{"compound": "YTa3N6", "space_group": "P21/m", "method": "r²SCAN", "volume [Å³/atom]": 11.4}
{"compound": "Mg4AsTe2I", "space_group": "I-42m", "method": "r2SCAN+rVV10", "calculated direct band gap [eV]": 2.66}